DFT results

fcc K
functional: PET-OMAD-S (machine-learned potential)
bulk modulus B: 3 GPa
experiment: K (Im-3m): bulk modulus 3.2 GPa (300 K)